r2SCAN on HSE06 geometries predicts that a nearest-neighbor F_i–F_O pair in low quartz (SiO2) (charge -1, spin 1/2, about C1 symmetry, nucleus: O with 2 Si at 1.60 to 1.69 Å, 3.41 Å from the atom with the most spin) (remark: this charge is never the stable one) has a ¹⁷O nuclear quadrupole coupling e²Qq/h of -5.46 MHz and a net spin within the atom's Voronoi cell of 0.023 electrons.